Computed values

Q: What does BEEF-vdW give for Au2Cu13 (P-1, triclinic) (remark: doubtful: it includes the strain energy of another functional's geometry)?
A: The formation enthalpy is 0.0 eV per atom.

Task: estimate the N12 result for ScGeSe (P4/nmm, tetragonal).
Answer: mean density of states in a window of roughly ±0.2 eV centred on EF 0.405 states/eV per atom

Q: What does DFT (r2SCAN) give for the Sc5PtNi4 (101) surface (P4/mmm, tetragonal) (thickness t = 9.3 Å)?
A: The work function φ is 3.7 eV.

Q: What does optB88-vdW give for a neutral Zr interstitial in ZrTaSn2Se8 (P2/m, monoclinic) (36-atom supercell)?
A: The mean density of states in a window of roughly ±0.4 eV centred on EF is 0.327 states/eV per atom.

Task: estimate the hybrid DFT (HSE06) result for the Hf5Ru4Ni (110) surface (P4/mmm, tetragonal) (thickness t = 6.8 Å) (remark: doubtful).
Answer: mean density of states in a window of roughly ±0.2 eV centred on EF 0.436 states/eV per atom

Task: estimate the DFT (r2SCAN) result for the Y3Ge2 (100) surface (P4/mbm, tetragonal) (thickness t = 3.8 Å).
Answer: work function φ 3.1 eV

Q: What does MACE-MPA-0 (machine-learned potential) give for the NiCuSb2 (11-20) surface (P-3m1, trigonal) (thickness t = 4.0 Å) (remark: doubtful)?
A: The E_surf is 0.6 J/m^2.

Q: What does PET-MAD-S 1.6 (machine-learned potential) give for the InSn (11-20) surface (P-6m2, hexagonal) (thickness t = 14.6 Å) (remark: doubtful: the cells may differ in a second way, such as a distortion that only some of them made, so their differences needn't come from the stated change)?
A: The E_surf is 0.3 J/m^2.

Task: estimate the DFT (LDA) result for neutral B at an interstitial site in WMoCu2Al8 (P312, trigonal) (36-atom supercell).
Answer: mean density of states in a window of roughly ±0.4 eV centred on EF 0.487 states/eV per atom

Q: What does vdW-DF-C09 give for neutral O at an interstitial site in SnZnSe2 (Pmmn, orthorhombic) (32-atom supercell)?
A: The calculated max. energy gap near EF is 0.424 eV and the calculated energy of the lowest unoccupied state relative to the highest occupied state is 0.000 eV.

Task: estimate the optB86b-vdW result for the SrRuSn3 (100) surface (I4mm, tetragonal) (thickness t = 9.6 Å) (remark: doubtful: it includes the strain energy of another functional's geometry).
Answer: E_surf 0.9 J/m^2

Task: estimate the DFT (LDA) result for the Pb4SnSe2Te3 (010) surface (Imm2, orthorhombic) (thickness t = 6.3 Å).
Answer: E_vac − E_VBM 4.6 eV

Q: What does DFT (LDA) give for the (10-10) surface of Mg3Y3IrPt2 (P-62m) (18.9 Å film)?
A: The mean density of states in a window of roughly ±0.2 eV centred on EF is 0.681 states/eV per atom.

Task: estimate the DFT (r2SCAN) result for LaAg4 (Cmcm, orthorhombic).
Answer: mean density of states in a window of roughly ±0.4 eV centred on EF 0.562 states/eV per atom

Q: What does hybrid DFT (HSE06) give for the (100) surface of YMnPdSi2 (I-4m2) (4.0 Å film) (remark: doubtful: it includes the strain energy of another functional's geometry)?
A: The E_surf is 0.9 J/m^2.

Task: estimate the DFT (PBEsol) result for Pd4Pt4SiGe3 (I4mm, tetragonal).
Answer: mean density of states in a window of roughly ±0.4 eV centred on EF 0.194 states/eV per atom, GH 27.79 GPa, Hill-averaged Young's modulus 79.46 GPa, highest phonon frequency at q = 0 for the cell used in the calculation 406.1 cm^-1, PdPtGe–PdPtSi mixing energy (P4/nmm endmembers as reference) 1.243 meV/atom and Poisson's ratio from the Hill-averaged bulk and shear moduli 0.430

Q: What does optPBE-vdW give for La3Y2Au3 (Immm, orthorhombic) (remark: doubtful: it includes the strain energy of another functional's geometry)?
A: The formation enthalpy is -0.6 eV per atom.

Task: estimate the DFT (r2SCAN) result for a neutral missing Zn atom (site 2 of 3) in HgZn2S3 (Pmm2, orthorhombic) (48-atom simulation cell, with respect to the elemental phases).
Answer: formation energy 4.2 eV

Q: What does hybrid DFT (HSE06) give for a substitutional P impurity at the S site (5-fold site) in In3S4 (P-1, triclinic) (1/20 substitution) (remark: doubtful: the cells may differ in a second way, such as a distortion that only some of them made, so their differences needn't come from the stated change)?
A: The substitution energy is 0.4 eV.

Q: What does hybrid DFT (HSE06) give for Mg14CuBi (P-6m2)?
A: The mean density of states in a window of roughly ±0.4 eV centred on EF is 0.339 states/eV per atom.

Q: What does DFT (r2SCAN) give for Hf substituting for Pu in PuRu2Si2 (I4/mmm) (1 in 5)?
A: The substitution energy is 0.5 eV.

Q: What does DFT (r2SCAN) give for neutral Ar at an interstitial site in Laves phase RbBi2 (24-atom supercell) (remark: doubtful: the k-mesh, or the interpolation on it, may be too coarse)?
A: The mean density of states in a window of roughly ±0.4 eV centred on EF is 0.287 states/eV per atom.

Task: estimate the DFT (PBEsol) result for a neutral missing Zn atom (site 4 of 4) in Cd2Zn4S3Se3 (P3m1, trigonal) (48-atom simulation cell, with respect to the elemental phases) (remark: doubtful).
Answer: formation energy 3.0 eV

Task: estimate the hybrid DFT (HSE06) result for the Mn3Al2B2 (100) surface (Cmmm, orthorhombic) (thickness t = 4.3 Å).
Answer: mean density of states in a window of roughly ±0.2 eV centred on EF 0.254 states/eV per atom, spin polarization near EF 33.72 % and maximum local spin moment 4.266 Bohr magnetons

Q: What does MS1 give for the YScSi (100) surface (I4/mmm, tetragonal) (thickness t = 8.3 Å)?
A: The mean density of states in a window of roughly ±0.2 eV centred on EF is 1.245 states/eV per atom.

Q: What does DFT (r2SCAN) give for Nb5Co4Ru2Pt (Imm2, orthorhombic)?
A: The average volume per atom is 14 Å³ per atom.

Task: estimate the PET-OMAD-S (machine-learned potential) result for the In5P3Sb2 (100) surface (C2, monoclinic) (thickness t = 9.7 Å).
Answer: E_surf 0.7 J/m^2

Q: What does DFT (r2SCAN) give for a neutral missing B atom (site 2 of 2) in CaCr2B6 (Immm, orthorhombic) (27-atom supercell)?
A: The mean density of states in a window of roughly ±0.4 eV centred on EF is 0.348 states/eV per atom, the spin polarization near EF is 9.53 %, the cell spin magnetic moment is 4.819 Bohr magnetons and the maximum local spin moment is 1.954 Bohr magnetons.

Task: estimate the optB86b-vdW result for the LaNiCuAl2 (100) surface (P4/nmm, tetragonal) (thickness t = 10.6 Å) (remark: doubtful: it includes the strain energy of another functional's geometry).
Answer: E_surf 1.5 J/m^2

Q: What does r²SCAN+rVV10 give for the InNiO3 (100) surface (Pnma, orthorhombic) (thickness t = 10.6 Å)?
A: The work function φ is 6.2 eV.

Task: estimate the DFT (r2SCAN) result for a substitutional Sr impurity at the Eu site in KEuPdO3 (C2/m, monoclinic) (1/6 substitution) (remark: doubtful: the cell isn't fully relaxed).
Answer: cell spin magnetic moment 30.33 Bohr magnetons and maximum local spin moment 6.120 Bohr magnetons

Task: estimate the hybrid DFT (HSE06) result for the CoCu7 (010) surface (P2_1/m, monoclinic) (thickness t = 6.2 Å) (remark: doubtful: the result may have an error that comes from the set-up or the analysis).
Answer: maximum local spin moment 2.084 Bohr magnetons